Simulation summary

orthorhombic Ga₂S₂Se [Imm2, orthorhombic], biaxial ε_∥ = +1.2%, (100) plane by HSE06@PBE → theoretical direct band gap 1.474 eV
trigonal ZnSnN₂ [P3m1, trigonal] by PET-OMat-S (machine-learned potential) → second-order elastic constant C44 50.67 GPa, Poisson's ratio ν_H in the Hill approximation 0.284, isotropic aggregate V_P 5.752 km s⁻¹, transverse acoustic velocity v_T in polycrystalline form 3.161 km s⁻¹, θ_D from the mean sound velocity 434.8 K
MgZn3O4 [P3m1], -1% uniaxial strain along [0001] by PBEsol → total energy per atom referenced to zero strain 0.513 meV per atom, axial stress under uniaxial loading (tensile positive) -1.272 GPa
monoclinic B₆P₅N [Cm, monoclinic], sheared by +1.5% between the [100] and [010] axes by GFN1-xTB (tight binding) → hole conductivity effective mass (directional harmonic mean) 0.305 m_e, total energy per atom referenced to zero strain 1.213 meV per atom, shear stress 2.399 GPa